MACE-MPA-0+D3(BJ) (machine-learned potential) gives CsRb2AsO4 in I-42m (remark: without LO-TO splitting) a top optical phonon of 750 cm⁻¹.
MACE-MPA-0 (machine-learned potential) predicts that ordered Sr0.5Ca0.5Sn2 in P2/m (remark: without LO-TO splitting) has a top optical phonon of 151 cm⁻¹.
SevenNet-l3i5 (machine-learned potential) gives LiPbTeF in P4/nmm (remark: without LO-TO splitting) a top optical phonon of 316 cm⁻¹.
PET-MAD-S 1.6 (machine-learned potential) gives LaRuPb in P4/nmm (remark: without LO-TO splitting) a top optical phonon of 161 cm⁻¹.
SevenNet-l3i5+D3(BJ) (machine-learned potential) gives CsGaSe2 in C2/c (remark: without LO-TO splitting) a top optical phonon of 268 cm⁻¹.
PET-OMat-S (machine-learned potential) gives V15Fe in Cmmm (remark: without LO-TO splitting) a top optical phonon of 279 cm⁻¹.
DFT (PBEsol) predicts that Pb3Fe2O4Cl2 in I4/mmm (remark: without LO-TO splitting) has a top optical phonon of 488 cm⁻¹.
EAM (force field) predicts that FePt2Ni in I4/mmm (remark: without LO-TO splitting) has a top optical phonon of 241 cm⁻¹.
PET-OMat-S (machine-learned potential) gives HfFe2Sn3 in Cmmm (remark: without LO-TO splitting) a top optical phonon of 215 cm⁻¹.
SevenNet-0 (machine-learned potential) gives Cu8In2Sb in C2/m (remark: doubtful; without LO-TO splitting) a top optical phonon of 313 cm⁻¹.
DFT (PBEsol) predicts that Ti2MnPt2CuIn2 in P-4m2 (remark: without LO-TO splitting) has a top optical phonon of 233 cm⁻¹.
DFT (PBEsol) gives Ca4HgPb2 in R-3m (remark: without LO-TO splitting) a top optical phonon of 170 cm⁻¹.